| formula | space group | theory | density of electronic states at ε_F [per eV per atom] |
|---|---|---|---|
| FeMn3O14Sr6 | Amm2 | r2SCAN+U | 0.051 |
| Ba2LaIrO6 | C2/m | r²SCAN | 0.34 |
| Bi4CaLaY2 | P2/m | r2SCAN+rVV10 | 0.38 |
| Ir2SrTaZr | I-4m2 | r²SCAN | 0.57 |
| BiCZr2 | R-3m | r²SCAN | 0.49 |
| CFeGaY2 | P4/mmm | r²SCAN | 0.42 |
| AuIn4PdSr2 | Amm2 | r²SCAN | 0.38 |
| InPrPt4 | F-43m | r²SCAN | 0.53 |
| ordered Zr0.2Ti0.8Fe | P4/mmm | r²SCAN | 0.67 |
| LaRh2Sn | Pmmn | r²SCAN | 0.50 |
| ordered YGa0.75Al0.25 | Pmm2 | r²SCAN | 0.56 |
| GaLa2Pd3Sn4 | P-4m2 | r²SCAN | 0.38 |
| C40 niobium digermanide | - | r²SCAN | 0.47 |
| MnPd6W | P4/mmm | r²SCAN | 0.30 |
| GaHfMgZn | Pmmm | r²SCAN | 0.30 |
| Fe2Hf3Mn7 | R-3m | r²SCAN | 0.70 |
| NiNb4Se8 | P63/mmc | r²SCAN | 0.32 |
| Sr2Zn3GaSn4 | P-4m2 | r²SCAN | 0.23 |
| Ge2Pd2Yb | I4/mmm | r²SCAN | 0.83 |
| monoclinic STa6 | - | r²SCAN | 0.55 |
| GdGeRu | Pnma | r²SCAN | 0.60 |
| Cd3In | Pm-3m | r²SCAN | 0.31 |
| AlAu4Ga2La | R-3m | r²SCAN | 0.34 |
| Nb2Fe3Al | P63/mmc | r²SCAN | 0.86 |